HCOO/Ni(111), 0.85 nm² cell by r²SCAN+rVV10//rev-vdW-DF2 (remark: not checked against measurements; the surface itself rearranges; at best metastable in rev-vdW-DF2; a forced packing, past saturation; its magnetic state may differ from rev-vdW-DF2's) → adlayer energy of formation normalized per adsorbate, 11.8 adsorbates per nm², reference gases H2O, CH4 and H2 2.13 eV
(Sr, Zr)-codoped w-GaN with Sr on 12.5% and Zr on 12.5% of cation sites, stress-free, one quasi-random Ga36Sr6Zr6N48 cell by DFT-LDA (remark: not checked against measurements) → unit-cell dimension a 3.305 Å, unit-cell edge c 5.269 Å
cubic ZrN (Fm-3m, No. 225), freestanding [111]-oriented nanowire, 0.44 nm in diameter,, 10 atoms per repeat, as Zr5N5 by PBEsol on rescaled r²SCAN geometries (remark: this method missed its lab check on elements' work functions; counted from a Fermi level inside its gap) → Φ 3.02 eV
surface reaction AlH(CH3)Cl_ads → Al(CH3)Cl_ads + H_ads on NiAl(110), Al/Ni termination by harmonic transition-state theory on r²SCAN+rVV10//rev-vdW-DF2 (remark: the same calculation in rev-vdW-DF2 missed its lab check on barriers) → log10 of the forward rate constant in s⁻¹ at 200 °C 12.7, log10 of the forward rate constant in s⁻¹ at 300 °C 12.8, log10 of the forward rate constant in s⁻¹ at 400 °C 12.9, log₁₀(k_−1/s⁻¹), reverse step, per site with θ = 1 for each reacting adsorbate, T = 300 °C 11.3, log10 of the reaction probability per incident gas molecule at 300 °C 0.0
the reaction Ru(CO)3* → Ru(CO)2* + CO* on Al-terminated RuAl(100) by harmonic transition-state theory on rev-vdW-DF2 (remark: this method missed its lab check on barriers) → log10 of the forward rate constant in s⁻¹ at 200 °C -3.7, log10 of the forward rate constant in s⁻¹ at 300 °C -0.9, log10 of the forward rate constant in s⁻¹ at 400 °C 1.1, log₁₀(k_−1/s⁻¹), reverse step, per site with θ = 1 for each reacting adsorbate, T = 300 °C 6.5
an O vacancy in amorphous In-Zn oxide (In:Zn = 2:1), 168-atom sample no. 7 by hybrid DFT (HSE06) (remark: a learned potential made the glass; not checked against measurements; corrected for the glass's own relaxation) → macroscopic migration barrier, highest saddle on the easiest long-range path minus deepest-site energy, q = +2 1.25 eV
single K atom on suspended single-layer 1H-TaS2 with one V_S in the top face, where it lands from below by rev-vdW-DF2 → K Bader charge 0.89 e, μ_K (Hirshfeld) 0.00 μ_B, M_tot 0 μ_B, nearest-neighbor K–S distance 3.10 Å
SiH2I2 adsorbed on Si-terminated ZrSi2(021) (axes c < a < b) by optB88-vdW//rev-vdW-DF2 (remark: the same calculation in rev-vdW-DF2 missed its lab check; some starts fell apart, so it may be short-lived) → adsorption energy (negative values indicate binding) -0.73 eV, energy of formation from HI(g), SiH4(g) and H2(g) -2.10 eV
gaseous InH2Et by PBE0-D3(BJ) → dipole moment of the molecule, μ 0.83 D, ε_HOMO -7.09 eV, computed frontier orbital energy gap 5.53 eV, ZPE correction to the electronic energy 198.2 kJ mol⁻¹, S°(298 K) 325 J/(mol K), harmonic frequency of the strongest IR band 1779 1/cm
N_O defect in a-In-Ga-Zn-O with a cation ratio of In:Ga:Zn = 2:2:1, charge 0, with N bonded to Ga at 1.87 Å, Ga at 1.90 Å, Zn at 1.94 Å by DFT (r2SCAN) (remark: a learned potential made the glass) → Bader charge of that N -1.16 e
an isolated pair of neutral Zn and In atoms, lowest electronic state found by scalar-relativistic r²SCAN → energy of the HOMO with the atoms 0.7 Å apart -5.48 eV, energy of the HOMO with the atoms 0.8 Å apart -6.15 eV, energy of the HOMO with the atoms 0.9 Å apart -5.86 eV, energy of the HOMO with the atoms 1 Å apart -5.07 eV, energy of the HOMO with the atoms 1.1 Å apart -5.62 eV, energy of the HOMO with the atoms 1.2 Å apart -5.43 eV
TiSi2 (Fddd), La migration by the vacancy mechanism, on Si's site, paired with a vacancy of Si, axes a < b < c, rich limits set by the pure elements or spontaneous vacancies, ignoring other compounds by optB86b-vdW on r²SCAN geometries (remark: the same calculation in r2SCAN missed its lab check; may not be converged with the cell's size; diffusion in real samples may be far faster) → Q with thermal equilibrium vacancies (Ti-rich limit) 1.93 eV, Q with thermal equilibrium vacancies (Si-rich limit) 2.76 eV
amorphous indium gallium zinc oxide with an atomic ratio of In:Ga:Zn = 1:3:6, O atom (bonded to 1 Ga and 3 Zn; 3.57 Å from the defect) at an O vacancy holding one H (charge +1; as H on metal; the missing O was bonded to 1 In and 2 Zn; nearest metals Zn at 1.9 Å, In at 2.1 Å, Zn at 2.4 Å, Zn at 3.0 Å and Zn at 3.0 Å) by LAK on r²SCAN geometries (remark: such values missed their lab check; a learned potential made the glass) → ¹⁷O quadrupole coupling constant (C_Q) -2.04 MHz
α-Al2O3, Pt-for-Al substitution, charge +1, no free-carrier scattering, averaged over directions by PBEsol (partly with r²SCAN force constants) + T-matrix and Boltzmann transport (remark: the same calculation in r2SCAN missed its lab check on dopants that give free carriers; the defect's scattering is probably a little low) → κ_ph (T = 300 K, n_def = 1 × 10¹⁷ cm⁻³) 36.4 W/(m·K), phonon thermal conductivity at 300 K and a defect density of 1 × 10¹⁸ cm⁻³ 36.1 W/(m·K), phonon contribution to the thermal conductivity at 300 K with 1 × 10¹⁹ defects per cm³ 33.8 W/(m·K), κ_ph (T = 300 K, N_def = 1 × 10²⁰ cm⁻³) 24.1 W/(m·K), κ_lat(300 K) at a defect concentration of 1×10²¹ cm⁻³ 10.4 W/(m·K)
gas-phase electron-impact dissociative ionization HfCl3Br + e⁻ → Br⁺ + HfCl3 + 2e⁻ by B2GP-PLYP-D3(BJ)//ωB97X-D3(BJ) (remark: not checked against measurements) → thermochemical reaction threshold ΔE(0 K) 16.28 eV
aqueous cleavage of the Si-O bond of Si(OH)2F-OSi(OH)3 (a cluster model of SiO2) by water (helped by NH4⁺), 3 further explicit waters, etchant at 1 mol/L, associative path by r²SCAN-D4/SMD//B3LYP-D4 (remark: this method missed its lab check) → largest free energy barrier at 25 °C measured from the reactants or any preceding minimum 50.5 kJ mol⁻¹, log10 of the per-bond transition state theory rate in s⁻¹ at 25 °C in 1 M etchant 4.0